Computed values

Y2Al2Sn3 (C2/m); r2SCAN; net moment: 0.00 μB/atom